{"formula": "ZrMo₂N₃", "sg": "C2/m", "xc": "MACE-MPA-0 (machine-learned potential)", "bulk modulus B0 [GPa]": 270}
{"formula": "RbLaTi₂S₆", "sg": "P4/mmm", "xc": "PBE", "formation enthalpy [eV atom⁻¹]": -1.48}
{"formula": "PdNiSi2", "sg": "Pmn21", "xc": "PBE", "DOS within ~0.2 eV of EF [states/eV per atom]": 0.248}
{"formula": "Ge₃Si₃N₈", "sg": "Pm", "case": "-1% biaxial strain in the (010) plane", "xc": "PBE+D3", "directionally averaged hole effective mass (harmonic mean) [m_0]": 1.120}
{"formula": "NbWMoS₆", "sg": "Cm", "case": "+2% biaxial strain in the (100) plane", "xc": "optB88-vdW", "DOS within ~0.2 eV of EF [states/eV per atom]": 0.332, "energy relative to the unstrained structure [meV/atom]": 5.183, "mean in-plane stress σ∥ (positive = tensile) [GPa]": 2.114}
{"formula": "NbSi₇C₈", "sg": "R3m", "xc": "SevenNet-l3i5 (machine-learned potential)", "remark": "without LO-TO splitting", "highest optical phonon frequency at Γ [1/cm]": 861}
{"formula": "WSeTe", "sg": "P-6m2", "case": "on the lattice of ReSeTe", "xc": "PBE+D3(BJ)", "mean nearest-neighbour distance [Å]": 2.628, "average distance from the W site to its 6 nearest neighbors [Å]": 2.628}
{"formula": "hexagonal FeGe", "sg": "P6/mmm", "case": "spins ferromagnetic", "xc": "TPSS", "formation enthalpy [eV atom⁻¹]": -0.15}
{"formula": "TiTaSi₂", "sg": "Pmmm", "case": "on the lattice of TiVSi2", "xc": "WC", "calculated electronic band gap [eV]": 0.00}
{"formula": "Ge₂Sc₂O₅", "sg": "P-3m1", "xc": "r2SCAN+rVV10", "remark": "doubtful", "directionally averaged hole effective mass (harmonic mean) [m_0]": 1.103}
{"formula": "TiMoGe", "sg": "R3m", "xc": "r²SCAN", "mean atomic volume [Å3/atom]": 17.6}
{"formula": "clausthalite (lead selenide)", "case": "-3% uniaxial strain along [111]", "xc": "HSE06@PBE", "calculated smallest direct gap [eV]": 0.701, "expt.": "unstrained PbSe (rocksalt, Fm-3m): smallest direct gap 0.29 eV (300 K, direct)"}
{"formula": "AgLaNCl", "sg": "R3m", "xc": "r²SCAN", "calculated electronic band gap [eV]": 1.95}
{"formula": "GeSi₂N₄", "sg": "Pm", "case": "at 10 GPa", "xc": "GFN1-xTB (tight binding)", "mean atomic volume [Å3/atom]": 11.1}
{"formula": "Ta₂MoSi₆", "sg": "Immm", "xc": "LAK", "remark": "doubtful: it includes the strain energy of another functional's geometry", "formation enthalpy [eV atom⁻¹]": -0.30}
{"formula": "Ba₁₀N₅ClBr₄", "sg": "R-3m", "case": "+1.5% uniaxial strain along [11-20]", "xc": "PET-OMAD-S (machine-learned potential)", "mean atomic volume [Å3/atom]": 28.3}